HSE06 predicts that a near-interface V_N–H defect in the SiO₂/GaN(11̄00) stack (0.5 Å from interface 1 on the GaN side) (remark: one site in one model; its depth differs with its charge) has a net spin moment, q = +1 of 1 μ_B, a shortest bond length of the H atom, to Si, charge state +1 of 1.448 angstrom, an IAO charge of the H atom, charge state +1 of -0.22 e and a Hirshfeld spin population of the most spin-polarized atom, Ga, charge state +1 of 0.53 μ_B.
HSE06 predicts that an O vacancy with added F near the interface of nitrided SiO2 on the polar faces of 4H-SiC (d = 0.6 Å into nitrided a-SiO₂, interface 2 (4H-SiC C face, (0001̄))) (remark: one site in one model) has a net spin moment, q = +1 of 0.00 μ_B, a shortest bond length of the F atom, to Si, charge state +1 of 1.683 angstrom and an IAO charge of the F atom, charge state +1 of -0.36 e.
HSE06 gives Hf-site In near the a-HfO₂/a-InGa₃Zn₂O₈ interface (1.4 Å from interface 2 in a-HfO₂, coordinated by 6 O) (remark: one site in one model) a net spin moment, q = +1 of 0.00 μ_B, a shortest bond length of the In atom, to O, charge state +1 of 2.091 angstrom and an IAO charge of the In atom, charge state +1 of 1.18 e.
HSE06 predicts that the oxygen vacancy with an added nitrogen atom near the interface of amorphous SiO₂ deposited on β-Ga₂O₃(2̄01) (at a depth of 1.0 Å inside the β-Ga₂O₃, measured from interface 1) (remark: one site in one model) has a net spin moment, q = +3 of 2 μ_B, a shortest bond length of the N atom, to O, charge state +3 of 1.215 angstrom, an IAO charge of the N atom, charge state +3 of -0.21 e and a Hirshfeld spin population of the most spin-polarized atom, O, charge state +3 of 0.94 μ_B.
HSE06 predicts that V_O with 2 N substituting for 2 adjacent O, near the amorphous SiO₂/amorphous InGaZnO₄ interface (d_int = 0.3 Å (in a-SiO₂, from interface #1)) (remark: one site in one model; the defect moves or rebonds away from this site) has a net spin moment, q = 0 of 0.00 μ_B.
HSE06+D3(BJ) predicts that an O dangling bond (backed by one Al and one H) with added H near the interface of amorphous Al2O3 on monolayer WSe2 (d_int = 1.9 Å (in a-Al₂O₃, from interface #2)) (remark: one site in one model) has a net spin moment, q = 0 of 0.00 μ_B.
r2SCAN gives an extra Co atom in amorphous SiOₓ with x = 1.5 (charge state 0, averaged over cells) (remark: the glass is a bond-switching model) a M_tot at the migration TS of 1 μ_B, a first-neighbor distance of Co at the saddle point for migration of 1.99 angstrom and a network deformation energy of the glass in the activated state of the diffusion hop of 0.55 eV.
HSE06 gives an O vacancy complexed with NH near the m-HfO₂(001)/a-SiO₂ heterointerface (d_int = 2.0 Å (in a-SiO₂, from interface #1)) (remark: one site in one model) a net spin moment, q = +1 of 1 μ_B and a Hirshfeld spin population of the most spin-polarized atom, N, charge state +1 of 0.79 μ_B.
HSE06 gives O-site N near the a-Al₂O₃/a-InGaZnO₄ interface (a-Al₂O₃ side, 0.4 Å from interface 2, local coordination 2 Al + 2 In) (remark: one site in one model) a net spin moment, q = +5 of 0.00 μ_B, a shortest bond length of the N atom, to O, charge state +5 of 1.193 angstrom and an IAO charge of the N atom, charge state +5 of 0.37 e.
rev-vdW-DF2 on r²SCAN+rVV10 geometries gives one C atom on free-standing pristine monolayer 1H-MoS2 (at the transition state for passing through) (remark: bonds of the sheet break open) a net magnetic moment of 2 μ_B.
HSE06 predicts that a gallium dangling bond back-bonded to three N atoms with an S atom added, near the interface of Si₃N₄ on the polar faces of GaN (at a depth of 0.6 Å in GaN, measured from interface 1 between its Ga face (0001) and Si₃N₄) (remark: one site in one model; the passivant also bonds to other atoms) has a net spin moment, q = -1 of 0.00 μ_B, a shortest bond length of the S atom, to Ga, charge state -1 of 2.134 angstrom and an IAO charge of the S atom, charge state -1 of -0.41 e.
HSE06+D3(BJ) predicts that the S_O substitutional defect near the interface of amorphous HfO₂ on 1L MoS₂ (0.9 Å from interface 2 in a-HfO₂, coordinated by 3 Hf) (remark: one site in one model) has a net spin moment, q = +2 of 0.00 μ_B, a shortest bond length of the S atom, to O, charge state +2 of 1.754 angstrom and an IAO charge of the S atom, charge state +2 of -0.02 e.
HSE06 gives a Si dangling bond (backed by three Si, a model of the Pb1 centre) with added S near the interface of Si₄O₅N₂/Si(001) interface (located in Si, interface 2 at a distance of 1.1 Å) (remark: one site in one model; the passivant also bonds to other atoms) a net spin moment, q = 0 of 1 μ_B, a shortest bond length of the S atom, to Si, charge state 0 of 2.088 angstrom, an IAO charge of the S atom, charge state 0 of -0.31 e and a Hirshfeld spin population of the most spin-polarized atom, S, charge state 0 of 0.20 μ_B.
HSE06 predicts that near-interfacial V_O in an amorphous ZrO₂/Al₂O₃ bilayer, both layers amorphous (a-Al₂O₃ side, 0.1 Å from interface 1, local coordination 2 Al + 1 Zr) (remark: one site in one model) has a net spin moment, q = -1 of 1 μ_B, a minimum aluminum–aluminum separation across the vacancy in the -1 charge state of 2.57 angstrom and a Hirshfeld spin population of the most spin-polarized atom, Zr, charge state -1 of 0.44 μ_B.
HSE06 gives O on N's site with added H near the interface of Al2O3 on Al0.25Ga0.75N(0001) (at a depth of 3.6 Å in Al₀.₂₅Ga₀.₇₅N, measured from interface 1 between its Ga face (0001) and Al₂O₃) (remark: one site in one model) a net spin moment, q = +2 of 0.00 μ_B.
HSE06 gives a regular Ge-Ge bond near the interface of nitrided GeO2 on Ge(001) (1.1 Å into the Ge from interface 2, at a site bonded to 3 Ge + 1 N) (remark: one site in one model) a net spin moment, q = 0 of 0.00 μ_B and a shortest distance across the site, Ge-Ge (charge state 0) of 2.48 Å.
HSE06 predicts that interstitial O near the interfaces of the Hf₀.₅Zr₀.₅O₂/SiO₂/Si(001) structure (0.1 Å into the amorphous Hf0.5Zr0.5O2 from interface 2, the first interface of SiO2 with Hf0.5Zr0.5O2, bonded to 1 Si + 2 Zr at charge 0, bonded to 1 Si + 2 Zr at charge -2) (remark: one site in one model; the defect moves or rebonds away from this site) has a net spin moment, q = 0 of 0.00 μ_B, a shortest bond length of the O atom, to Si, charge state 0 of 1.634 angstrom and an IAO charge of the O atom, charge state 0 of -0.90 e.
HSE06 gives Ga-site Hf near the a-HfO₂/a-InGaZnO₄ interface (2.2 Å from interface 1 in a-InGaZnO₄, coordinated by 5 O) (remark: one site in one model) a net spin moment, q = +1 of 0.00 μ_B, a shortest bond length of the Hf atom, to O, charge state +1 of 1.925 angstrom and an IAO charge of the Hf atom, charge state +1 of 1.54 e.
HSE06 predicts that a Si vacancy near the interface between SiO₂ and relaxed Si₀.₅Ge₀.₅(001) (1.8 Å into the Si0.5Ge0.5 from interface 2, at a site bonded to 1 Ge + 1 O + 2 Si) (remark: one site in one model; the defect moves or rebonds away from this site) has a net spin moment, q = +1 of 1 μ_B, a shortest distance between neighbouring atoms across the vacancy, O-Si, charge state +1 of 1.66 angstrom and a Hirshfeld spin population of the most spin-polarized atom, Ge, charge state +1 of 0.50 μ_B.
HSE06 gives N on O's site near the interface of amorphous HfO2 on amorphous InGaZn4O7 (2.8 Å into the amorphous HfO2 from interface 2, at a site bonded to 3 Hf + 1 Zn) (remark: one site in one model) a net spin moment, q = +3 of 0.00 μ_B, a shortest bond length of the N atom, to O, charge state +3 of 1.225 angstrom and an IAO charge of the N atom, charge state +3 of -0.09 e.
RPBE-D3(0) on r²SCAN+rVV10 geometries predicts that one F atom on free-standing graphene with a divacancy whose 4 rim atoms are replaced by O (transition-state structure for through-plane transport) (remark: the spin state depends on the k-mesh) has a net magnetic moment of 0.35 μ_B.
HSE06 predicts that H interstitial defect in the vicinity of the monoclinic ZrO₂(001)/a-SiO₂ interface (z = 0.1 Å into a-SiO₂ (z = 0 at interface 1), nearest bonded atoms 1 O at q = +1, 1 Si and 1 Zr at q = -1) (remark: one site in one model) has a net spin moment, q = +1 of 0.00 μ_B, a shortest bond length of the H atom, to O, charge state +1 of 0.961 angstrom and an IAO charge of the H atom, charge state +1 of 0.40 e.
HSE06 predicts that a Ga vacancy near the interface of Al2O3 on Ga-terminated GaAs(001) (6.1 Å into the GaAs from interface 1, the upper cation-terminated (001) face of GaAs against Al2O3, at a site bonded to 4 As) (remark: one site in one model; the defect moves or rebonds away from this site) has a net spin moment, q = +1 of 0.00 μ_B and a minimum arsenic–arsenic separation across the vacancy in the +1 charge state of 2.48 angstrom.
HSE06 predicts that an As dangling bond (backed by one As, one Ga and one In) with added SH near the interface of Al₂O₃ on As-terminated In₀.₅Ga₀.₅As(001) (at a depth of 0.9 Å in In₀.₅Ga₀.₅As, measured from interface 1 between its upper As-terminated (001) face and Al₂O₃) (remark: one site in one model; the passivant doesn't stay bonded at the defect; the defect moves or rebonds away from this site) has a net spin moment, q = -1 of 1 μ_B and a Hirshfeld spin population of the most spin-polarized atom, As, charge state -1 of 0.54 μ_B.
HSE06 predicts that a Si dangling bond with N_3 back-bonding and an added S, near the SiO₂-on-Si₃N₄ interface (d_int = 6.8 Å (in a-Si₃N₄, from interface #1)) (remark: one site in one model; the passivant also bonds to other atoms; its rebonding leaves an atom further out short of a bond) has a net spin moment, q = +2 of 1 μ_B, a shortest bond length of the S atom, to N, charge state +2 of 1.639 angstrom, an IAO charge of the S atom, charge state +2 of 0.35 e and a Hirshfeld spin population of the most spin-polarized atom, S, charge state +2 of 0.48 μ_B.
HSE06 gives Mg on Ga's site near the interface of amorphous Al2O3 on amorphous InGa3Zn2O8 (0.3 Å into the amorphous InGa3Zn2O8 from interface 1, at a site bonded to 4 O) (remark: one site in one model) a net spin moment, q = -1 of 0.00 μ_B, a shortest bond length of the Mg atom, to O, charge state -1 of 2.003 angstrom and an IAO charge of the Mg atom, charge state -1 of 1.66 e.
HSE06+D3(BJ) gives an O dangling bond on a single Si with the O exchanged for F, near the interface of amorphous SiO₂ deposited on monolayer MoS₂ (d_int = 3.4 Å (in a-SiO₂, from interface #2)) (remark: one site in one model) a net spin moment, q = 0 of 0.00 μ_B, a shortest bond length of the F atom, to Si, charge state 0 of 1.572 angstrom and an IAO charge of the F atom, charge state 0 of -0.54 e.
RPBE-D3(0) on r²SCAN+rVV10 geometries predicts that one HF molecule on free-standing graphene with a trivacancy (in the van der Waals well) (remark: the molecule can also react with the sheet) has a net magnetic moment of 1 μ_B.
HSE06 predicts that V_O–N complex near the a-HfO₂/a-In₂O₃ interface (d_int = 5.4 Å (in a-HfO₂, from interface #1)) (remark: one site in one model; the passivant doesn't stay bonded at the defect) has a net spin moment, q = +5 of 0.00 μ_B, a shortest bond length of the N atom, to O, charge state +5 of 1.240 angstrom and an IAO charge of the N atom, charge state +5 of 0.36 e.
HSE06 gives a vacant O site with H and F introduced, near the interface of amorphous Al₂O₃ on amorphous SiO₂ (d_int = 0.6 Å (in a-Al₂O₃, from interface #1)) (remark: one site in one model) a net spin moment, q = 0 of 0.00 μ_B.
HSE06 predicts that the oxygen vacancy with added chlorine near the interface between HfSiO₄ and (001) silicon (in amorphous HfSiO₄, 0.4 Å from interface 1, where the upper (001) face of Si meets HfSiO₄) (remark: one site in one model) has a net spin moment, q = +1 of 0.00 μ_B, a shortest bond length of the Cl atom, to Si, charge state +1 of 2.190 angstrom and an IAO charge of the Cl atom, charge state +1 of -0.16 e.
r2SCAN predicts that an extra Ir atom in amorphous SiOₓ with x = 1.5 (charge state 0, averaged over cells) (remark: the glass is a bond-switching model) has a M_tot at the migration IS of 1 μ_B, a nearest-neighbour distance of Ir in the initial state of migration of 2.21 angstrom and a host strain energy at the start of the migration path of 6.79 eV.